r2SCAN+rVV10 predicts that Ba5Sb3O in I4/mcm has a theoretical density of 5.35 g/cm³, an E_compound − E_competing phases of 15 meV/atom and an E_coh per atom of 4.15 eV/atom.
r2SCAN gives Co₉Mg₂Ho in R3̄m, No. 166 a theoretical density of 7.67 g/cm³, an E_compound − E_competing phases of 21 meV/atom and a density of states at the Fermi level of 0.67 per eV per atom.
r2SCAN predicts that InDyO₃ in Pnma, No. 62 has a theoretical density of 8.39 g/cm³ and an E_compound − E_competing phases of 40 meV/atom.
r2SCAN predicts that beta-SrCN₂ has a theoretical density of 3.08 g/cm³, an E_compound − E_competing phases of -416 meV/atom and an E_coh per atom of 5.72 eV/atom.
r2SCAN+rVV10 gives TaCu₃Te₃S in R3m, No. 160 a theoretical density of 6.70 g/cm³, an E_compound − E_competing phases of 18 meV/atom and an E_coh per atom of 4.31 eV/atom.
r2SCAN+rVV10 gives K₂Te₃ in Pnma, No. 62 a theoretical density of 4.16 g/cm³, an E_compound − E_competing phases of -28 meV/atom and an E_coh per atom of 2.72 eV/atom.
r2SCAN gives Mn3Si in Pm-3n a theoretical density of 6.28 g/cm³, an E_compound − E_competing phases of 111 meV/atom, an E_coh per atom of 3.76 eV/atom and a density of states at the Fermi level of 0.64 per eV per atom. In experiments on Mn3Si (cubic, Fm-3m), the density is 6.6 g/cm³ (theoretical density).
r2SCAN gives In₄Ag₂Sc in I4/mmm, No. 139 a theoretical density of 7.74 g/cm³, an E_compound − E_competing phases of 182 meV/atom, an E_coh per atom of 2.84 eV/atom and a density of states at the Fermi level of 0.46 per eV per atom.
r2SCAN predicts that AuCu₄Th in F4̄3m, No. 216 has a theoretical density of 12.10 g/cm³, an E_compound − E_competing phases of -8 meV/atom, an E_coh per atom of 4.44 eV/atom and a density of states at the Fermi level of 0.51 per eV per atom.
r2SCAN gives Ni₆H in P3̄m1, No. 164 a theoretical density of 8.97 g/cm³, an E_compound − E_competing phases of 36 meV/atom, an E_coh per atom of 4.29 eV/atom and a density of states at the Fermi level of 1.07 per eV per atom.
r2SCAN gives FeVO4 in Cmcm a theoretical density of 3.99 g/cm³, an E_compound − E_competing phases of 12 meV/atom and an E_coh per atom of 5.60 eV/atom. As measured, FeVO4 (P-1) has a density of 3650 kg/m³.
r2SCAN gives Sm5Zn in Cmcm a theoretical density of 7.37 g/cm³ and a density of states at the Fermi level of 0.97 per eV per atom.
r2SCAN predicts that Mg₃AsN in Pnma, No. 62 has a theoretical density of 3.59 g/cm³ and an E_compound − E_competing phases of -34 meV/atom.
r2SCAN gives wulfenite (MoPbO₄) a theoretical density of 6.79 g/cm³, an E_compound − E_competing phases of -87 meV/atom and an E_coh per atom of 5.28 eV/atom. Measurements on it find a density of 6.95 g/cm³ (tetragonal 4/m, single crystal).
r2SCAN+rVV10 gives Cu₂PbTeSe₂ in Cmc2₁, No. 36 a theoretical density of 6.71 g/cm³, an E_compound − E_competing phases of 113 meV/atom, an E_coh per atom of 3.41 eV/atom and a density of states at the Fermi level of 0.83 per eV per atom.
r2SCAN predicts that Sn₂AuPtBa in P4/nmm, No. 129 has a theoretical density of 10.13 g/cm³, an E_compound − E_competing phases of -22 meV/atom, an E_coh per atom of 4.28 eV/atom and a density of states at the Fermi level of 0.46 per eV per atom.
r2SCAN+rVV10 predicts that chalcopyrite CuBSe2 in I-42d has a theoretical density of 5.77 g/cm³, an E_compound − E_competing phases of 33 meV/atom and an E_coh per atom of 4.15 eV/atom.
OFR2 gives Ni₄Ti₃Mg in R3̄m, No. 166 a theoretical density of 6.27 g/cm³ and a density of states at the Fermi level of 0.82 per eV per atom.
PBEsol gives Ru₅Si₃ in Pbam, No. 55 a theoretical density of 9.60 g/cm³, an E_compound − E_competing phases of 48 meV/atom and a density of states at the Fermi level of 0.78 per eV per atom.
r2SCAN gives Hf2Ir6B in Fm-3m a theoretical density of 19.39 g/cm³, an E_compound − E_competing phases of -133 meV/atom, an E_coh per atom of 7.77 eV/atom and a density of states at the Fermi level of 0.34 per eV per atom.
r2SCAN gives Ba3Ga3Si in Imm2 a theoretical density of 4.85 g/cm³, an E_compound − E_competing phases of 20 meV/atom, an E_coh per atom of 3.28 eV/atom and a density of states at the Fermi level of 0.43 per eV per atom.
r2SCAN predicts that NiHf₄P in P4/mcc, No. 124 has a theoretical density of 12.50 g/cm³, an E_compound − E_competing phases of 64 meV/atom, an E_coh per atom of 6.26 eV/atom and a density of states at the Fermi level of 0.74 per eV per atom.
r2SCAN predicts that Sn₂Ni₂TiSc in P4̄m2, No. 115 has a theoretical density of 6.82 g/cm³, an E_compound − E_competing phases of 15 meV/atom, an E_coh per atom of 4.69 eV/atom and a density of states at the Fermi level of 0.84 per eV per atom.
r2SCAN predicts that Zr3RuO in Pnma has a theoretical density of 7.73 g/cm³, an E_compound − E_competing phases of 50 meV/atom, an E_coh per atom of 6.67 eV/atom and a density of states at the Fermi level of 0.51 per eV per atom.